{"formula": "Li₆PdV₂F₁₈", "sg": "C2, no. 5", "xc": "PBE+U", "net magnetic moment μ [μB per atom]": 0.1}
{"formula": "BaNi₂PAs", "sg": "P4mm, no. 99", "case": "+1.6% uniaxial strain along [110]", "xc": "PBE", "net magnetic moment μ [μB per atom]": 0.1}
{"formula": "V7ZnO12", "sg": "P-1", "xc": "PBE+U", "net magnetic moment μ [μB per atom]": 0.1}
{"formula": "Mn3Cu3ZnAl5", "sg": "P4mm", "xc": "PBEsol", "net magnetic moment μ [μB per atom]": 0.5}